Crystal & Symmetry & System & Theory & Remark & Result & measured \\
\hline
tetragonal Ba1 Hf3 O9 Sr2 & P4/mmm & keeping the BaSr$_2$Ru$_3$O$_9$ lattice & optB88-vdW & - & computed band gap 3.9 eV & - \\
CdZnSSe & Pmm2 & +2% biaxial strain in the (010) plane & DFT (LDA) & - & energy relative to the unstrained cell 6.130 meV/atom; mean in-plane stress, positive in tension 2.103 GPa & - \\
tetragonal Al3 Ru3 Ti2 & P$\bar{4}$m2 & ε$_{biax}$ = +0.8% in the (100) plane & DFT-r2SCAN & - & density of states within about 0.2 eV of the Fermi level 0.456 states/eV per atom & - \\
Sr2HfTiO6 & I4/m & +2.4% biaxial strain in the (110) plane, other dimensions held & DFT-PBEsol & doubtful & energy relative to the unstrained cell 18.04 meV/atom & - \\
tetragonal Mo3 N4 Ta3 & P4mm & +0.5% strain applied along the [110] axis & DFT-r2SCAN & without LO-TO splitting & highest zone-center phonon frequency 615 cm-1 & - \\
PbSi4C5 & R3m & - & SevenNet-l3i5 (machine-learned potential) & - & formation energy 0.2 eV/atom & - \\
rhombohedral Ge2 Mg3 O8 Zn1 & R$\bar{3}$m & - & DFT-HSE06 & - & computed smallest direct gap 4.186 eV & - \\
Br2 Cl1 Ni2 P1 & - & ultrathin sheet & DFT-PBE & doubtful & work function 5.5 eV & - \\
orthorhombic C2 Ta1 W1 & Pmm2 & ε$_{biax}$ = +2% in the (001) plane & revPBE & - & computed band gap 0.0 eV & - \\
hexagonal magnesium sulfide & P6$_3$mc & - & DFT-HSE06 & - & computed band gap 4.6 eV & - \\
trigonal N3 Nb1 Ti1 Zr1 & P3m1 & - & DFT-PBE & - & formation energy -1.4 eV/atom & - \\
trigonal Hf1 O8 Si3 & P3m1 & - & MACE-MPA-0+D3(BJ) (machine-learned potential) & - & volume 20 Å³/atom & - \\
orthorhombic sodium germanate & Cmc2$_1$ & ε$_{biax}$ = +1.5% in the (001) plane & HSE06@PBE & - & computed smallest direct gap 5.064 eV & - \\
trigonal Ge1 Mn1 O6 Sr2 & P$\bar{3}$m1 & under 6 GPa & PBE+U & not the ground state & largest spin moment on one atom 2.839 μB & - \\
hexagonal zinc oxide & P6$_3$/mmc & - & HSE06@PBE & - & computed band gap 2.4 eV & ZnO (P63mc): band gap 3.2 eV (bulk) \\
Mg3ZnO4 & Pm-3m & - & PW91 & doubtful: it includes the strain energy of another functional's geometry & energy relative to the Cmmm structure -1.01 meV/atom & - \\
monoclinic Hf2 O8 Ti1 Zr1 & P2 & +1.6% strain applied along the [001] axis & SevenNet-l3i5 (machine-learned potential) & - & volume 14 Å³/atom & - \\
monoclinic Ge1 O8 Sn3 & C2/m & - & MS2 & - & computed smallest direct gap 0.916 eV & - \\
hexagonal Ge1 Pd3 Pt3 Si2 & P$\bar{6}$ & - & DFT-PBEsol & - & formation energy -0.7 eV/atom & - \\
cubic Ca3 F8 Sr1 & Pm$\bar{3}$m & +3% strain applied along the [111] axis & MACE-MPA-0 (machine-learned potential) & - & energy relative to the unstrained cell 2.806 meV/atom; uniaxial stress, positive in tension 1.988 GPa & - \\
Al5P4As & R3m & - & DFT-PBE & - & lowest optical phonon at the zone centre (negative if imaginary) 63.00 cm⁻¹; mean electronic relative permittivity 8.372 & - \\
TiSi & Cmmm & at 5 GPa & DFT (LDA) & - & lowest optical phonon at the zone centre (negative if imaginary) 158.1 cm⁻¹ & - \\
B2 TiRu & Pm$\bar{3}$m & ε$_{biax}$ = +3.6% in the (111) plane & DFT-PBE & - & lowest optical phonon at the zone centre (negative if imaginary) 185.8 cm⁻¹ & - \\
rhombohedral Ag2 S6 Sn1 W1 & R3 & - & rev-vdW-DF2 & doubtful: it includes the strain energy of another functional's geometry & formation energy -0.3 eV/atom & - \\